Calculated properties

Compound & System & Functional & Remark & Result \\
\hline
the gas-phase ligand exchange SiCl(CH3)3 + GeH4 → SiH(CH3)3 + GeH3Cl & - & transition-state theory with Eckart tunneling on ωB97M-V//ωB97X-D3(BJ) & not checked against measurements & base-10 logarithm of the high-pressure-limit probability of reaction per collision at 100 °C -33.3; base-10 logarithm of the high-pressure-limit probability of reaction per collision at 200 °C -27.0; base-10 logarithm of the high-pressure-limit probability of reaction per collision at 300 °C -22.9; base-10 logarithm of the high-pressure-limit probability of reaction per collision at 400 °C -20.0 \\
protonolysis reaction ZrCl₄ + CH₃CH(CH₃)OH → Zr(CH₃CH(CH₃)O)Cl₃ + HCl in the gas phase & - & transition-state theory with Eckart tunneling on ωB97M-V//ωB97X-D3(BJ) & this method missed its lab check on rates & base-10 logarithm of the high-pressure-limit probability of reaction per collision at 100 °C -4.4; base-10 logarithm of the high-pressure-limit probability of reaction per collision at 200 °C -4.6; base-10 logarithm of the high-pressure-limit probability of reaction per collision at 300 °C -4.8; base-10 logarithm of the high-pressure-limit probability of reaction per collision at 400 °C -4.8 \\
silylation channel of the gas-phase Ti(CH₃)Cl₃ + SiH₂Cl₂ reaction leading to Ti(SiHCl₂)(CH₃)Cl₂ + HCl & - & transition-state theory with Eckart tunneling on ωB97M-V//ωB97X-D3(BJ) & not checked against measurements & base-10 logarithm of the high-pressure-limit probability of reaction per collision at 100 °C -32.4; base-10 logarithm of the high-pressure-limit probability of reaction per collision at 200 °C -26.8; base-10 logarithm of the high-pressure-limit probability of reaction per collision at 300 °C -23.1; base-10 logarithm of the high-pressure-limit probability of reaction per collision at 400 °C -20.5 \\
the gas-phase oxidative addition Pt(acac)2 + CH4 → PtH(acac)2(CH3) & acac: acetylacetonate & transition-state theory with Eckart tunneling on ωB97M-V//ωB97X-D3(BJ) & this method missed its lab check on rates; may be far slower at low pressure & base-10 logarithm of the high-pressure-limit probability of reaction per collision at 100 °C -24.9; base-10 logarithm of the high-pressure-limit probability of reaction per collision at 200 °C -20.2; base-10 logarithm of the high-pressure-limit probability of reaction per collision at 300 °C -17.2; base-10 logarithm of the high-pressure-limit probability of reaction per collision at 400 °C -15.0 \\
gas-phase protolysis Mo((CH3)3CN)2(N(CH3)2)2 + CH3OH → Mo((CH3)3CN)2(N(CH3)2)(CH3O) + HN(CH3)2 & - & transition-state theory with Eckart tunneling on ωB97M-V//ωB97X-D3(BJ) & this method missed its lab check on rates & base-10 logarithm of the high-pressure-limit probability of reaction per collision at 100 °C -7.3; base-10 logarithm of the high-pressure-limit probability of reaction per collision at 200 °C -7.2; base-10 logarithm of the high-pressure-limit probability of reaction per collision at 300 °C -7.1; base-10 logarithm of the high-pressure-limit probability of reaction per collision at 400 °C -6.9 \\
gas-phase oxidative addition NbCp(CO)3 + CH3CH2I → Nb(C2H5)CpI(CO)3 & - & transition-state theory with Eckart tunneling on ωB97M-V//ωB97X-D3(BJ) & this method missed its lab check on rates; may be far slower at low pressure; backside and radical paths weren't searched & base-10 logarithm of the high-pressure-limit probability of reaction per collision at 100 °C -10.6; base-10 logarithm of the high-pressure-limit probability of reaction per collision at 200 °C -9.6; base-10 logarithm of the high-pressure-limit probability of reaction per collision at 300 °C -9.0; base-10 logarithm of the high-pressure-limit probability of reaction per collision at 400 °C -8.6 \\
the gas-phase oxidative addition WCp2 + Cl2 → WCp2Cl2 & - & transition-state theory with Eckart tunneling on ωB97M-V//ωB97X-D3(BJ) & this method missed its lab check on rates; needs a change of spin, so may be far slower; overstated, as the saddle lies below the reactants; may be far slower at low pressure; strong spin-orbit coupling is left out & log10 reaction probability per collision (100 °C, triplet channel, high-pressure limit) -1.7; log10 reaction probability per collision (200 °C, triplet channel, high-pressure limit) -2.0; log10 reaction probability per collision (300 °C, triplet channel, high-pressure limit) -2.2; log10 reaction probability per collision (400 °C, triplet channel, high-pressure limit) -2.4 \\
the gas-phase protolysis Pt(CH3)CpCl2 + HCl → PtCpCl3 + CH4 & - & transition-state theory with Eckart tunneling on ωB97M-V//ωB97X-D3(BJ) & this method missed its lab check on rates & base-10 logarithm of the high-pressure-limit probability of reaction per collision at 100 °C -27.0; base-10 logarithm of the high-pressure-limit probability of reaction per collision at 200 °C -22.0; base-10 logarithm of the high-pressure-limit probability of reaction per collision at 300 °C -18.8; base-10 logarithm of the high-pressure-limit probability of reaction per collision at 400 °C -16.5 \\
the gas-phase oxygen transfer Mo(EtCp)2 + N2O → MoO(EtCp)2 + N2 & - & transition-state theory with Eckart tunneling on ωB97M-V//ωB97X-D3(BJ) & this method missed its lab check on rates; in ωB97M-V at 300 °C it's limited by collisions, so only an upper bound; needs a change of spin, so may be far slower; another path, which needs no crossing of spins, may set the rate; overstated, as the saddle lies below the reactants; a far lower saddle may exist & log10 of the ratio of the singlet-path reaction rate to the collision rate at 100 °C in the high-pressure limit 0.0; log10 of the ratio of the singlet-path reaction rate to the collision rate at 200 °C in the high-pressure limit 0.0; log10 of the ratio of the singlet-path reaction rate to the collision rate at 300 °C in the high-pressure limit -0.1; log10 of the ratio of the singlet-path reaction rate to the collision rate at 400 °C in the high-pressure limit -0.3 \\
gas-phase reaction MoOF4 + SiCl(OSiH3)3 → MoOClF3 + SiF(OSiH3)3 & second reactant: a molecular model of a chloride; surface modeled: silica & transition-state theory with Eckart tunneling on ωB97M-V//ωB97X-D3(BJ) & not checked against measurements & base-10 logarithm of the high-pressure-limit probability of reaction per collision at 100 °C -14.9; base-10 logarithm of the high-pressure-limit probability of reaction per collision at 200 °C -13.1; base-10 logarithm of the high-pressure-limit probability of reaction per collision at 300 °C -11.9; base-10 logarithm of the high-pressure-limit probability of reaction per collision at 400 °C -11.1 \\
reaction of BCl(NH₂)₂ with NH₃ to form B(NH₂)₃ and HCl in the gas phase & - & transition-state theory with Eckart tunneling on ωB97M-V//ωB97X-D3(BJ) & this method missed its lab check on rates & base-10 logarithm of the high-pressure-limit probability of reaction per collision at 100 °C -10.5; base-10 logarithm of the high-pressure-limit probability of reaction per collision at 200 °C -9.2; base-10 logarithm of the high-pressure-limit probability of reaction per collision at 300 °C -8.3; base-10 logarithm of the high-pressure-limit probability of reaction per collision at 400 °C -7.7 \\